Calculated properties

Crystal, Case, Functional, Remark, Enthalpy of mixing from the two-dimensional end members Cr₂Cl₃Br₃ and Cr₂I₃Br₃ of the same structure type [meV/atom]
Cr₂ICl₂Br₃, atomically thin sheet, DFT-LDA, doubtful: the cell and its end members may not have kept one structure, -3.860